DFT results

- WP (P-6m2, No. 187), uniaxial [11-20] strain of +2%: PBE average DOS within approximately ±0.2 eV of the Fermi level 0.422 states/eV per atom, mean Fermi velocity ⟨v_F⟩ 6.299 10⁵ m/s, strain energy per atom 4.785 meV atom⁻¹, longitudinal stress in uniaxial tension (+) or compression (−) 5.253 GPa